First-principles data

crystal & space group & system & functional & surface energy σ [J/m^2] \\
\hline
Mo₅Nb₅Si₆ & Cm, No. 8 & (111) facet & r2SCAN & 2.5 \\